Calculated properties

LDA predicts that BeHgPb2As4 [I-42m] has a DOS near EF (about ±0.2 eV) of 0.137 states/eV per atom.

r²SCAN+D3(BJ)-ATM gives Ti5VAu2 [P-4m2] a DOS near EF (about ±0.2 eV) of 0.752 states/eV per atom.

BEEF-vdW predicts that Cu2PdZn4 [I4/mmm] has a DOS near EF (about ±0.2 eV) of 0.263 states/eV per atom.

SOGGA gives GaMgRu [Pmmm, #47] a DOS near EF (about ±0.2 eV) of 0.622 states/eV per atom, an avg. Fermi velocity vF of 4.277 10⁵ m/s, a VRH shear modulus G of 53.83 GPa, a VRH Young's modulus of 139.0 GPa, a free-carrier plasma energy averaged over all directions of 5.070 eV and a product of resistivity and electron mean free path, averaged over directions of 12.09 10⁻¹⁶ Ω m².

r2SCAN predicts that Ag4Al [C2/m] has a DOS near EF (about ±0.2 eV) of 0.272 states/eV per atom, a free-carrier plasma energy averaged over all directions of 8.339 eV and a product of resistivity and electron mean free path, averaged over directions of 9.403 10⁻¹⁶ Ω m².

PBEsol predicts that LuCo2Ge2 [I4/mmm] (-3% uniaxial strain along [001]) has a DOS near EF (about ±0.2 eV) of 0.715 states/eV per atom, a strain energy per atom of 6.948 meV atom⁻¹ and a uniaxial stress σ (positive in tension) of -4.765 GPa.

LDA gives hexagonal FeInO₃ (at p = 9 GPa) (remark: not the ground state) a DOS near EF (about ±0.2 eV) of 0.667 states/eV per atom, a degree of spin polarisation around EF of -80.14 % and a largest local spin magnetic moment μ_spin of 2.355 Bohr magnetons.

HSE06 gives Ru₂Ta₂W [I4mm, #107] a DOS near EF (about ±0.2 eV) of 0.905 states/eV per atom.

PBEsol predicts that CaCu₂ScSi₂ [P3̄m1, #164] has a DOS near EF (about ±0.2 eV) of 0.392 states/eV per atom, a VRH shear modulus G of 56.78 GPa, a VRH Young's modulus of 139.2 GPa, an elastic constant C11 of 208.2 GPa, an elastic constant C12 of 44.38 GPa and an elastic constant C13 of 47.67 GPa.

r2SCAN predicts that Bi₂CuGa₃Se₂ [P4̄m2, #115] has a DOS near EF (about ±0.2 eV) of 0.114 states/eV per atom.

mBEEF gives GeHf2SiSb2 [P-4m2] a DOS near EF (about ±0.2 eV) of 0.320 states/eV per atom.

HSE06 gives CNNbTi [Pmm2, #25] a DOS near EF (about ±0.2 eV) of 0.457 states/eV per atom and an avg. Fermi velocity vF of 3.601 10⁵ m/s.